First-principles data

1. the aqueous cleavage of the Ge-Si bond of GeF3-SiH3 (a cluster model of SiGe) by F⁻, 3 further explicit waters, etchant at 1 mol/L, associative path: DLPNO-CCSD(T)/CBS//B3LYP-D4 plus ωB97M-V/SMD solvation (remark: this method missed its lab check; no saddle was found, so a constrained structure stands in for it; in ωB97M-V/SMD it lies below a neighboring minimum, so is no barrier from that side) free energy of the Ge–F bond-forming transition state TS1 relative to the isolated reactants at 25 °C 35.9 kJ/mol
2. O_i defect in amorphous In-Zn oxide, cation ratio In:Zn = 1:2, at a site where it rests at charge 0 as a peroxide ion, with O bonded to Zn at 1.97 Å, Zn at 2.08 Å, and O bonded to In at 2.13 Å, In at 2.23 Å, Zn at 2.42 Å: HSE (remark: a learned potential made the glass; not checked against measurements, and a related check on crystals missed; one site in one model) (0/-2) charge transition level above the VBM 1.66 eV
3. Al(CH3)2Cl* + TiCl4* ⟶ Al(CH3)2Cl2* + TiCl3* step at the Al-terminated γ-TiAl (110) slab: RPBE//rev-vdW-DF2 (remark: this method puts whole depositions too far uphill; may include the slab's own magnetism) ΔE_rxn (species adsorbed separately) 0.11 eV
4. H interstitial in amorphous In-Ga-Zn-O (In:Ga:Zn = 1:1:2), independent structural model 3 with 162 atoms: r²SCAN (remark: a learned potential made the glass; the activation energy is too high, to judge by measurements) percolation threshold energy for long-range hopping above the most stable site, charge state +1 1.12 eV
5. baddeleyite (ZrO2), Te_O center, 3-coordinate O site, mean O–Zr bond length 2.09 Å, spin-only moments 0 μB (charge +2) and 1 μB (charge +1), charge +1 in a higher-lying local minimum: HISS (remark: it has rearranged away from the named sites; one charge is never the lowest (negative U); such barriers missed their lab check, and real ones can be far lower) Marcus activation energy for electron capture by the defect in charge state +2 0.04 eV
6. a-InGaZnO4 (cooling rate 270 K/ps), In atom (bonded to 6 O at 2.07 to 2.30 Å), non-defective cell, melt-quench realization 2: LAK on r²SCAN geometries (remark: such values missed their lab check, which had only other elements; a learned potential made the glass) C_Q (e²qQ/h) of ¹¹⁵In -133 MHz
7. the gas-phase ion-pair formation e⁻ + OsI3 → OsI2⁺ + I⁻ + e⁻: ωB97M-V//ωB97X-D3(BJ) (remark: not checked against measurements) thermochemical threshold at 0 K 7.77 eV
8. gas-phase reaction Ge(OiPr)2 → Ge(OH)(OiPr) + propene: PBE0-D3(BJ) (remark: not checked against measurements) single-step barrier height in enthalpy at 298 K 246.1 kJ/mol, entropy of activation at 298 K and 1 bar (one step) 6 J/(mol K)